Computed values

[DFT (PBEsol)] SrPtAl2Si [I4mm, No. 107], neutral Pt on the Al site (PtAl), 25-atom cell, from the pure elements: E_form = -0.14 eV
[HSE12s] Y2Ir3GaSi4 [P-4m2, No. 115], neutral Ga on the Ir site (GaIr) (5-fold site), 30-atom cell (remark: doubtful: the average over energy may be far from the value at the Fermi level itself, and can even change the other way): DOS near EF (about ±0.4 eV) = 0.325 states/eV per atom
[DFT (r2SCAN)] Y4Se3O2 [C2/m, No. 12]: a = 12.71 Å, b lattice parameter = 3.869 Å, c-axis length = 8.726 Å
[PET-OMat-S (machine-learned potential)] FePdNi [I4mm]: K0 = 154 GPa
[PBEsol0] BeHgZnS3 [Imm2], As substituting for S (next to 2 Be), 1 in 15: computed occupied-unoccupied gap = 1.417 eV, net spin magnetic moment per cell = 1 μ_B, largest local magnetic moment (spin contribution) = 0.236 μ_B
[DFT (r2SCAN)] MnAu2Al [P63/mmc], neutral O interstitial, 32-atom cell: largest atomic shift in the host crystal = 0.303 Å
[optPBE-vdW] W2Fe3P [P63/mmc], neutral P vacancy, 36-atom cell, from the pure elements (remark: doubtful: it includes the strain energy of another functional's geometry): E_form = 2.91 eV
[hybrid DFT (HSE06)] NbCrTe5 [P21/m, No. 11], (010) slab, 9.3 Å film: ionization potential = 5.13 eV
[DFT (r2SCAN)] Cs2PbBrI3 [Immm], (001) surface, 9.5 Å film: ionization potential = 5.18 eV
[HSE06+D3] SrCdAsI [R-3m], sheet, 2 layers: computed bandgap = 1.45 eV
[DFT (PBEsol)] Mo4WAl [C2/m, No. 12]: DOS near EF (about ±0.4 eV) = 0.587 states/eV per atom
[MACE-MPA-0 (machine-learned potential)] In3GaAl4Sb8 [Pm, No. 6]: arithmetic mean of the Voigt and Reuss shear moduli = 21.22 GPa, E_VRH = 55.14 GPa, νH = 0.299, Vickers hardness HV from an empirical formula = 3.204 GPa, polycrystalline longitudinal sound velocity = 3.913 km/s, isotropic aggregate VS = 2.094 km/s
[BLYP] alpha-PbO2-type SnO2 [Pbcn], Cd substituting for Sn, 1 in 8 (remark: doubtful: it includes the strain energy of another functional's geometry): substitution energy = 4.21 eV
[DFT (PBEsol)] KMnTe2 [I-4m2, No. 119]: volume per atom = 31.4 Å^3/atom
[hybrid DFT (HSE06)] Cd5ZnTe6 [R3, No. 146], Se on the Te site (SeTe) (site 3 of 4), 1 in 12 (remark: doubtful): computed largest energy gap near the Fermi level = 1.585 eV
[rev-vdW-DF2] La4PbGeI4 [C2/m, No. 12]: K0 = 23 GPa
[DFT (r2SCAN)] Sr2Pd2Ga [C2/c, No. 15]: volume per atom = 24.0 Å^3/atom
[DFT (PBEsol)] Cd2SSe [I-42d], neutral He interstitial, 40-atom cell, from the pure elements: E_form = 0.48 eV
[AM05] MoCuAl2 [P4/mmm, No. 123], neutral Mo vacancy (VMo), 32-atom cell (remark: doubtful): net spin magnetic moment per cell = 1.563 μ_B
[MVS] CoPt2Ni [P4/mmm], (110) surface, 3.8 Å film: DOS near EF (about ±0.2 eV) = 1.606 states/eV per atom, spin polarization near the Fermi level = -80.03 %, largest local magnetic moment (spin contribution) = 2.317 μ_B
[rev-vdW-DF2] TeSe2 [R-3m, No. 166], 2D sheet, 2 layers (remark: doubtful: the reference from which the result counts may be unsound): electron affinity (EA) = 5.39 eV
[DFT (r2SCAN)] CsY2F7 [Cmmm, No. 65], neutral F vacancy (VF) (site 1 of 3), 40-atom cell, from the pure elements: E_form = 6.82 eV
[hybrid DFT (HSE06)] CsCuZrSe3 [Cmcm, No. 63], neutral Zr on the Cu site (ZrCu), 36-atom cell: computed largest energy gap near the Fermi level = 0.995 eV, computed occupied-unoccupied gap = 0.000 eV
[HSE12+SOC] BaAlSiF [P4/nmm, No. 129], (101) slab, 11.5 Å film (remark: doubtful: it includes the strain energy of another functional's geometry): E_surf = 0.62 J m⁻²